DFT results

rippite (KNbSi2O7) was studied in r²SCAN (remark: signs depend on the cell's orientation), where its piezoelectric strain tensor component d15 equals -1.0 pC/N, its piezoelectric strain tensor component d31 equals 1.7 pC/N and its piezoelectric strain tensor component d33 equals -13.0 pC/N. CaSc2ZrO6 (R3) was studied in r²SCAN (remark: signs depend on the cell's orientation), where its piezoelectric strain tensor component d11 equals -1.8 pC/N, its piezoelectric strain tensor component d14 equals 1.1 pC/N, its piezoelectric strain tensor component d15 equals 2.9 pC/N, its piezoelectric strain tensor component d22 equals 0.4 pC/N, its piezoelectric strain tensor component d31 equals -0.7 pC/N and its piezoelectric strain tensor component d33 equals 4.5 pC/N. Within r2SCAN+rVV10 and r2SCAN, IO2F (P2_12_12_1) (remark: signs depend on the cell's orientation) is found to have a piezoelectric strain tensor component d14 of 24.6 pC/N, a piezoelectric strain tensor component d25 of 35.5 pC/N and a piezoelectric strain tensor component d36 of 33.8 pC/N. Within r2SCAN and HSE06, La2MnO2Se2 (Cmc2_1) (remark: signs depend on the cell's orientation) is found to have a piezoelectric strain tensor component d15 of 0.2 pC/N, a piezoelectric strain tensor component d24 of 1.5 pC/N, a piezoelectric strain tensor component d31 of -0.8 pC/N, a piezoelectric strain tensor component d32 of 4.9 pC/N and a piezoelectric strain tensor component d33 of -8.6 pC/N. KCd(CO3)F (P-6c2) was studied in r²SCAN (remark: signs depend on the cell's orientation), where its piezoelectric strain tensor component d22 equals -3.9 pC/N. Within r²SCAN, Mg(IO3)2 (P2_1) (remark: signs depend on the cell's orientation) is found to have a piezoelectric strain tensor component d34 of 27.4 pC/N and a piezoelectric strain tensor component d36 of -4.3 pC/N. CaLaMnSnO6 (P1) was studied in r2SCAN+U and HSE06 (remark: signs depend on the cell's orientation), where its piezoelectric strain tensor component d21 equals 0.1 pC/N, its piezoelectric strain tensor component d22 equals 0.2 pC/N, its piezoelectric strain tensor component d23 equals -0.2 pC/N, its piezoelectric strain tensor component d24 equals 0.1 pC/N, its piezoelectric strain tensor component d25 equals -1.4 pC/N and its piezoelectric strain tensor component d26 equals 1.2 pC/N. Within r2SCAN+U and HSE06, SrV4O10 (Cm) (remark: signs depend on the cell's orientation) is found to have a piezoelectric strain tensor component d31 of -1.2 pC/N, a piezoelectric strain tensor component d32 of 0.0 pC/N, a piezoelectric strain tensor component d33 of 3.7 pC/N and a piezoelectric strain tensor component d35 of 1.7 pC/N. ordered Bi2Te2.5S0.5 (Cm) was studied in r2SCAN+rVV10 and r2SCAN (remark: signs depend on the cell's orientation), where its piezoelectric strain tensor component d11 equals -10.9 pC/N, its piezoelectric strain tensor component d12 equals 0.0 pC/N, its piezoelectric strain tensor component d13 equals 1.7 pC/N, its piezoelectric strain tensor component d15 equals -0.7 pC/N, its piezoelectric strain tensor component d24 equals 20.0 pC/N and its piezoelectric strain tensor component d26 equals -30.6 pC/N. Sr2Ca2BiSbO (I4mm) was studied in r2SCAN+rVV10 and r2SCAN (remark: signs depend on the cell's orientation), where its piezoelectric strain tensor component d15 equals 0.1 pC/N, its piezoelectric strain tensor component d31 equals -1.2 pC/N and its piezoelectric strain tensor component d33 equals 4.8 pC/N. InGaAlSb3 (Imm2) was studied in r2SCAN+rVV10 and r2SCAN (remark: signs depend on the cell's orientation), where its piezoelectric strain tensor component d15 equals -3.9 pC/N, its piezoelectric strain tensor component d24 equals 3.4 pC/N, its piezoelectric strain tensor component d31 equals -1.8 pC/N, its piezoelectric strain tensor component d32 equals 1.8 pC/N and its piezoelectric strain tensor component d33 equals 0.0 pC/N. Within r2SCAN+U and HSE06, Ti5O9 (P1) (remark: signs depend on the cell's orientation) is found to have a piezoelectric strain tensor component d31 of -0.4 pC/N, a piezoelectric strain tensor component d32 of -0.1 pC/N, a piezoelectric strain tensor component d33 of -1.7 pC/N, a piezoelectric strain tensor component d34 of -2.0 pC/N, a piezoelectric strain tensor component d35 of -2.1 pC/N and a piezoelectric strain tensor component d36 of 0.8 pC/N. Within r2SCAN+U and HSE06, MnSc2SnO6 (R3) (remark: signs depend on the cell's orientation) is found to have a piezoelectric strain tensor component d11 of -0.8 pC/N, a piezoelectric strain tensor component d14 of 2.1 pC/N, a piezoelectric strain tensor component d15 of 1.5 pC/N, a piezoelectric strain tensor component d22 of 0.3 pC/N, a piezoelectric strain tensor component d31 of -0.7 pC/N and a piezoelectric strain tensor component d33 of 0.5 pC/N. Within r2SCAN+U and HSE06, grattarolaite (Fe3O3(PO4)) (R3m) (remark: signs depend on the cell's orientation) is found to have a piezoelectric strain tensor component d15 of 3.8 pC/N, a piezoelectric strain tensor component d22 of 5.1 pC/N, a piezoelectric strain tensor component d31 of 1.7 pC/N and a piezoelectric strain tensor component d33 of -0.2 pC/N. Within r²SCAN, La4Bi2O9 (P1) (remark: signs depend on the cell's orientation) is found to have a piezoelectric strain tensor component d31 of -6.0 pC/N, a piezoelectric strain tensor component d32 of -2.1 pC/N, a piezoelectric strain tensor component d33 of 0.6 pC/N, a piezoelectric strain tensor component d34 of 4.5 pC/N, a piezoelectric strain tensor component d35 of -20.9 pC/N and a piezoelectric strain tensor component d36 of 14.2 pC/N. Sr4Bi6O19 (I23) was studied in r²SCAN (remark: signs depend on the cell's orientation), where its piezoelectric strain tensor component d14 equals -20.7 pC/N. TiFeRuSi (F-43m) was studied in r²SCAN (remark: signs depend on the cell's orientation), where its piezoelectric strain tensor component d14 equals 0.2 pC/N. Ti2Pd2GaSb (I-42d) was studied in r²SCAN (remark: signs depend on the cell's orientation), where its piezoelectric strain tensor component d14 equals 0.4 pC/N and its piezoelectric strain tensor component d36 equals 1.6 pC/N. BiFe2InO6 (R3) was studied in r2SCAN+U and HSE06 (remark: signs depend on the cell's orientation), where its piezoelectric strain tensor component d11 equals 0.3 pC/N, its piezoelectric strain tensor component d14 equals 2.9 pC/N, its piezoelectric strain tensor component d15 equals 10.3 pC/N, its piezoelectric strain tensor component d22 equals 0.9 pC/N, its piezoelectric strain tensor component d31 equals 0.5 pC/N and its piezoelectric strain tensor component d33 equals 9.4 pC/N. B2SeS2 (I4_1md) was studied in r²SCAN (remark: signs depend on the cell's orientation), where its piezoelectric strain tensor component d15 equals 1.1 pC/N, its piezoelectric strain tensor component d31 equals 0.1 pC/N and its piezoelectric strain tensor component d33 equals -1.9 pC/N. Within r2SCAN+rVV10 and r2SCAN, γ-SeO2 (Pmc2_1) (remark: signs depend on the cell's orientation) is found to have a piezoelectric strain tensor component d15 of -68.2 pC/N, a piezoelectric strain tensor component d24 of -33.5 pC/N, a piezoelectric strain tensor component d31 of -2.9 pC/N, a piezoelectric strain tensor component d32 of 11.6 pC/N and a piezoelectric strain tensor component d33 of -32.4 pC/N. Within r2SCAN+U and HSE06, BiMoO4 (Pnc2) (remark: signs depend on the cell's orientation) is found to have a piezoelectric strain tensor component d15 of 103 pC/N, a piezoelectric strain tensor component d24 of 86.7 pC/N, a piezoelectric strain tensor component d31 of 2.4 pC/N, a piezoelectric strain tensor component d32 of 3.4 pC/N and a piezoelectric strain tensor component d33 of 20.5 pC/N. sulvanite Cu3NbSe4 was studied in r²SCAN (remark: signs depend on the cell's orientation), where its piezoelectric strain tensor component d14 equals -5.6 pC/N. BiTeI (P3m1) was studied in r2SCAN+rVV10 and r2SCAN (remark: signs depend on the cell's orientation), where its piezoelectric strain tensor component d15 equals 23.1 pC/N, its piezoelectric strain tensor component d22 equals -11.0 pC/N, its piezoelectric strain tensor component d31 equals -1.0 pC/N and its piezoelectric strain tensor component d33 equals -9.2 pC/N.